Benchmark for skutterudite Co2Ge3Te3 (R-3)

Band gap
- lab: 0.77 eV (n-type)
- calculated, r²SCAN: 0.71 eV
- calculated, HSE06: 1.10 eV
- calculated, rev-vdW-DF2: 0.46 eV